{"formula": "alpha-quartz SiO2", "sg": "P3221", "case": "Ge on Si's site next to interstitial K, charge 0, spin 1/2, about C1 symmetry, nucleus: K with 8 O at 2.43 to 2.88 Å, part of the defect, 3.09 Å from the atom with the most spin", "xc": "DD-PBE0 on HSE06 geometries", "remark": "this charge is never the stable one", "quadrupole coupling eQVzz/h of ³⁹K [MHz]": -4.77, "net spin on the atom (in its Voronoi cell) [electrons]": 0.001}